DFT results

Formula	Space group	System	Theory	Remark	Result
aqueous [Zn(C2O4)(H2O)4]	-	octahedral, singlet, ligand bound by 2 carboxyl O; ligand, in any protonation state: oxalate	B3LYP-D4/C-PCM with no outer waters	-	Zn–O coordination distance for the bound carboxyl group 2.068 Å; shortest Zn–O(water) distance 2.134 Å; longest Zn–OH2 bond length 2.180 Å
a-Si:H supercell of composition H12Si108 (hydrogen atomic fraction 10%)	-	reaction Si-Si + H2 → Si-H + H-Si of one molecule with one Si-Si bond, local geometry of one bond chosen for a low-lying saddle point: length 2.37 Å, target Si attached to 4 Si, departing Si attached to 4 Si at 84°, 121° and 131° relative to the bond	rev-vdW-DF2 on r2SCAN+rVV10 geometries	not checked against measurements; a learned potential made the glass; some cells of the glass have a lower form	energy of the pre-reaction complex relative to the gas-phase molecule and the bare glass 0.25 eV
reduced-density amorphous InGaZnO4 (ρ = 4.75 g cm⁻³)	-	O atom (bonded to 1 In, 1 Ga and 1 Zn; 2.98 Å from the defect) at an O vacancy (charge 0; the missing O was bonded to 2 In and 1 Ga; nearest metals In at 1.5 Å, Ga at 1.9 Å, Zn at 3.0 Å, In at 3.1 Å and Ga at 3.4 Å)	LAK on r2SCAN geometries	such values missed their lab check; a learned potential made the glass; includes a lasting rearrangement of the glass	C_Q(¹⁷O) 4.66 MHz
gas-phase dissociative electron attachment e⁻ + SiH2(OtBu) → SiH(OtBu)⁻ + H	-	-	B2GP-PLYP-D3(BJ)//ωB97X-D3(BJ)	not checked against measurements	minimum energy thermochemically required for the reaction at 0 K 2.04 eV
gas-phase reaction Se(OtBu)2 → Se(OH)(OtBu) + Me2C=CH2	-	-	transition-state theory on CCSD(T)//PBE0-D3(BJ)	not checked against measurements	log10 of the high-pressure-limit unimolecular rate constant k∞ in s⁻¹ at 200 °C -10.8; log10 of the high-pressure-limit unimolecular rate constant k∞ in s⁻¹ at 300 °C -6.4; log10 of the high-pressure-limit unimolecular rate constant k∞ in s⁻¹ at 400 °C -3.3
α-Al2O3 (0001) (hydroxylated, bridging OH: 15.3 nm⁻²)	-	C atom (in C9H24HfN3; bonded to 3 H and C; one of 3 alike) of the adsorbed product of the step O-H* + Hf(NEtMe)4 → O-Hf(NEtMe)3* + HNEtMe, surface coverage 0.73 nm⁻²	r2SCAN ΔSCF on r2SCAN+rVV10 geometries	its lab check passed, but had no case like this; the product may have lower forms	C 1s XPS binding energy referred to the vacuum level of the surface before adsorption and calibrated to a single measured peak 288.68 eV
gas-phase dissociative ionization e⁻ + Sc(OMe)3 → Sc(OMe)2 + OCH3⁺ (rearranged) + 2 e⁻	-	-	B2GP-PLYP-D3(BJ)//ωB97X-D3(BJ)	not checked against measurements	minimum energy thermochemically required for the reaction at 0 K 12.09 eV
Langmuir–Hinshelwood reaction PtF2* + H* → PtF* + HF* on the Si termination of PtSi(011) (axis convention b < a < c)	-	-	rev-vdW-DF2	this method missed its lab check; a lower minimum lies just before the saddle; only an estimate, as no saddle converged; further bonds break past the saddle	activation barrier with respect to the separately adsorbed reactants 0.93 eV
w-ZnO:Be with Be at 8.33% of cation sites	-	(0001) layer biaxially strained by +1%, one Zn44Be4O48 quasirandom cell, no configurational averaging	LDA	not checked against measurements	a 3.173 Å; cell length c 5.031 Å
Pt(MeCp)Me3 adsorbed on Si(100)-(2×1), with one Cl on each dimer atom	-	adsorbed as the whole molecule, 0.85 per square nanometre	r2SCAN+rVV10	-	total Bader charge summed over the adsorbate atoms, net of nuclear charge 0.02 e; adsorption-induced change in vacuum level, ΔE_vac -0.07 eV
β-Si3N4(0001) surface with 6.0 NH2/nm² and 6.0 NH/nm²	-	reaction N-SiH(NMe2)2* + H → N-Si(NMe2)2* + H2 (hydrogen abstraction by a radical; following N-H* + SiH(NMe2)3 → N-SiH(NMe2)2* + HNMe2; the grafted Si is bonded to one NH of the surface), surface cell area 1.50 nm²	HSE06-D3(BJ)//r2SCAN+rVV10	not checked against measurements	energy of reaction between isolated reactants and isolated products -0.42 eV; reaction energy ΔE, separated reactants → separated products, at the most favorable site found -0.47 eV; E(adsorbed products) − E(separated reactants), before desorption -0.50 eV; desorption energy of the volatile product 0.08 eV
neutral Cd atom interacting with a neutral Os atom in vacuum	-	pair potential normalized to the Coulomb repulsion of the bare nuclei, lowest electronic state obtained	scalar-relativistic r2SCAN	not checked against measurements; lacks spin-orbit coupling, which matters here	screening function at an interatomic distance of 1.1 Å 0.00366; screening function at an interatomic distance of 1.2 Å 0.00259; screening function at an interatomic distance of 1.3 Å 0.00184; screening function at an interatomic distance of 1.4 Å 0.00131; screening function at an interatomic distance of 1.5 Å 0.000932; screening function at an interatomic distance of 1.6 Å 0.000652
single Al adatom on the fcc Al (311) surface	-	without surface reconstruction	PBEsol	the same calculation in r2SCAN missed its lab check; a lower path may exist; no saddle was resolved above the path's highest minimum; the saddle point is unconfirmed	migration barrier across [0-11] 0.75 eV; total diffusion barrier perpendicular to [0-11] (formation energy plus migration barrier) 0.98 eV
Al3Sc(111) slab with one O atom substituted at the Sc site 0.2 Å below its Al/Sc-terminated surface	-	O displaced from the lattice site after relaxation	r2SCAN+rVV10 on rescaled rev-vdW-DF2 geometries	the same calculation in rev-vdW-DF2 missed its lab check on pure metals; metastable, as a structure with a displaced host atom lies lower	E_f(O_Sc) referenced to H2O(g) − H2(g) and solid Sc 0.59 eV; segregation energy relative to the equivalent site 4.9 Å below the surface (negative if this site is favored) -1.34 eV
the reaction C2H5* → CH3CH* + H* on Ni-terminated δ-Ni2Si(100) (axes b < a < c)	-	-	rev-vdW-DF2	not checked against measurements	ΔE of reaction with adsorbates at infinite separation 0.37 eV
initially clean AlN(10-10) after adsorption of 13.0 Cl atoms per nm²	-	reaction Cl(g) → Cl(surface), surface unit cell of 0.93 nm²	HSE06//r2SCAN+rVV10	not checked against measurements; a rebuilt layer, which a real surface needn't reach	integral reaction energy at this coverage, averaged from zero coverage -2.37 eV
clean TiN(100)	-	WCl5 adsorbed on a full inhibitor layer of acetic acid (bound by AcOH → C2H3O2* + ½ H2; 5.6 per nm²), 1.78 nm² surface unit cell, gas-phase pressure of 10 Pa	transition-state theory on rev-vdW-DF2//r2SCAN+rVV10	not checked against measurements; each molecule is taken to wait as the bound ion; the adsorbed precursor is ionized, so this holds only at about one per cell; with estimated vibrations	log10 of the equilibrium fractional coverage by the intact molecule at 400 °C, ignoring reactions -5.8
wurtzite Al0.75Sc0.25N with Zn on 4.17% of the cation sites and O on 4.17% of the anion sites	-	stress-free, one quasi-random Al34Sc12Zn2N46O2 cell, single domain	r2SCAN+rVV10	not checked against measurements	piezoelectric stress constant e33 2.25 C/m²; piezoelectric stress constant e31 -0.71 C/m²; piezoelectric stress constant e15 -0.29 C/m²; e31,f -1.88 C/m²
oxygen vacancy near the a-Al2O3/a-InGaZn4O7 interface	-	6.7 Å into the amorphous InGaZn4O7 from interface 2, total charge 0, reaction: the O vacancy + H2 → 2 H on its cations	HISS + transition-state theory with a kT/h prefactor	one path at one site in one model; not checked against measurements	log10 of the zero-point-energy-corrected forward reaction frequency in Hz (s⁻¹) at 125 °C 3.2; log10 of the zero-point-energy-corrected forward reaction frequency in Hz (s⁻¹) at 400 °C 7.4
cleavage of the Si-O bond in the hydrogen silsesquioxane model cluster SiH2(OH)-OSiH3 by aqueous H3PO4	-	3 additional explicit H₂O, etchant at 1 mol L⁻¹, associative reaction path	ωB97M-V/SMD//B3LYP-D4	this method missed its lab check; the change with temperature is unreliable	Gibbs free energy of activation ΔG‡ at 80 °C for the greatest climb from the reactants or any previously reached minimum 75.4 kJ/mol; base-10 logarithm of the per-bond Eyring rate in s⁻¹ at 80 °C and an etchant concentration of 1 mol L⁻¹ 1.7; Gibbs free energy of activation ΔG‡ at 160 °C for the greatest climb from the reactants or any previously reached minimum 92.3 kJ/mol; base-10 logarithm of the per-bond Eyring rate in s⁻¹ at 160 °C and an etchant concentration of 1 mol L⁻¹ 1.8
hafnon (hafnium silicate)	-	Y_Hf, ground-state structure at each charge state q	HSE06	the supercell may bias an open shell's anisotropy; not checked against measurements	lowest principal elastic dipole moment at charge 0 (positive sign: defect expands the lattice) 12.1 eV; P_2 (q = 0), elastic dipole tensor eigenvalue with P_1 ≤ P_2 ≤ P_3 (positive for expansion) 14.5 eV; largest eigenvalue of the defect force-dipole tensor at charge 0 (positive when the defect expands the lattice) 17.7 eV
otherwise H-covered 4H-SiC(0001) with bilayer steps	-	reaction SiH2Cl2(g) → SiHCl2* + H* (dissociative adsorption; SiHCl2 goes to the C atom and H to the Si atom) at an atom of a step's edge and the lower terrace's nearest (bare C and bare Si), 2.62 nm² cell	rev-vdW-DF2//r2SCAN+rVV10	r2SCAN+rVV10 missed its lab check on barriers; a barrierless path may exist; a lower path may exist	E_a from the adsorbed state 0.07 eV; apparent barrier referenced to separated reactants -0.46 eV; backward reaction barrier 2.78 eV; overall barrier height, largest energy difference between any state and a later, higher one 0.07 eV
Ge–H bond-breaking reaction of SiGe with HF in aqueous media (cluster model: GeH2(SiH3)–H)	-	direct mechanism with no adduct intermediate, 3 additional explicit waters, etchant concentration 1 mol/L	LC-ωPBE-D3(BJ)/SMD//B3LYP-D4	this method missed its lab check; the change with temperature is unreliable; ωB97M-V's barriers for Ge and SiGe are far above those from measured etch rates	base-10 logarithm of the per-bond Eyring rate in s⁻¹ at 80 °C and an etchant concentration of 1 mol L⁻¹ -10.5
a-InGaZnO (In:Ga:Zn = 5:1:6)	-	Ga atom (bonded to 4 O at 1.85 to 1.90 Å), melt-quench model no. 4, without defects	r2SCAN with semicore states	such values missed their lab check; a learned potential made the glass	gallium-71 quadrupolar coupling C_Q 17.0 MHz
GaAs	F-43m	in shear on (001) along [110], other stresses relaxed	r²SCAN	-	energy increase ΔE relative to the unsheared crystal at 1.4% shear strain 0.8 meV per atom; energy increase ΔE relative to the unsheared crystal at 3.5% shear strain 5.2 meV per atom; energy increase ΔE relative to the unsheared crystal at 7% shear strain 20.8 meV per atom; energy increase ΔE relative to the unsheared crystal at 10.5% shear strain 46.4 meV per atom; energy increase ΔE relative to the unsheared crystal at 14% shear strain 81.1 meV per atom; energy increase ΔE relative to the unsheared crystal at 17.5% shear strain 123.7 meV per atom
Ta on Rh(110) in pseudomorphic registry	-	-	r2SCAN+rVV10	this method missed its lab check on wetting; the slab's magnetism may be an artefact	film growth energy per atom for ML 1 with unstrained bulk metal as the reference (negative sign = wetting) -0.57 eV; ΔE per atom for adding monolayer 2 from unstrained bulk metal 0.40 eV; ΔE per atom for adding monolayer 3 from unstrained bulk metal 0.22 eV; excess surface energy of the monolayer-covered substrate over the bare substrate, bulk-metal reference -0.90 J/m2; mean adatom binding energy in the first ML, gas-phase atom reference (positive = bound) 8.87 eV; subsurface burial energy of the first monolayer, per atom (negative if burial is favored) -0.98 eV
monoclinic HfO2	P21/c	interstitial Mo, charge -3, spin 1/2, about C1 symmetry, nucleus: O with 4 Hf at 2.17 to 2.28 Å and 1 Mo at 2.23 Å, 2.23 Å from the atom with the most spin	HSE06	this charge is never the stable one	smallest-magnitude principal value of the ¹⁷O hyperfine tensor -39.5 MHz; ¹⁷O principal hyperfine coupling constant (middle by magnitude) -40.3 MHz; ¹⁷O principal hyperfine coupling constant (largest in magnitude) -49.9 MHz; core-polarisation term of the isotropic ¹⁷O HFCC 1.88 MHz
dissociative electron capture by gaseous SbBr2(NH2) to give SbBr(NH2) + Br⁻	-	-	PBE0-D3(BJ)//ωB97X-D3(BJ)	not checked against measurements	minimum energy thermochemically required for the reaction at 0 K -0.36 eV
neutral Ca atom interacting with a neutral Nb atom in vacuum	-	vs. E_cm, classical scattering on the repulsive part of V(r), lowest state found	scalar-relativistic r2SCAN	not checked against measurements	diffusion cross section at 100 eV 4.06 Å²; diffusion cross section at 300 eV 2.47 Å²; diffusion cross section at 1000 eV 1.30 Å²; diffusion cross section at 3000 eV 0.629 Å²
neutral Cs atom interacting with a neutral Bi atom in vacuum	-	lowest-energy electronic solution found	scalar-relativistic r2SCAN	-	energy of the next electron configuration found above the lowest at 0.7 Å separation 0.25 eV; energy of the next electron configuration found above the lowest at 0.8 Å separation 0.01 eV; energy of the next electron configuration found above the lowest at 0.9 Å separation 0.31 eV; energy of the next electron configuration found above the lowest at 1 Å separation 0.63 eV; energy of the next electron configuration found above the lowest at 2.4 Å separation 0.73 eV; energy of the next electron configuration found above the lowest at 2.6 Å separation 0.02 eV
bare NiSi(010), in the setting Pnma, whose b is the shortest axis	-	surface Ni atom (bonded to 5 Si, and to Mo of the adsorbate; level with the adsorbate-free surface's top heavy atom) beside reacted Mo(CO)6 (split into C5MoO5 (on Ni and Si) and CO (on Ni)), coverage 0.89 per nm²	r2SCAN ΔSCF on r2SCAN+rVV10 geometries	its lab check passed, but had no case like this; the thin slab distorts; the surface is metastable, as it has a lower form; its calibration, in a metal, may not carry over; other products may be lower	Ni 2p3/2 binding energy (referenced to the Fermi level, calibrated to one measured line) 852.78 eV
the gas-phase dissociative electron attachment e⁻ + In(EtCp)Me → InMe + EtCp⁻	-	-	PBE0-D3(BJ)//ωB97X-D3(BJ)	not checked against measurements	minimum energy thermochemically required for the reaction at 0 K -0.48 eV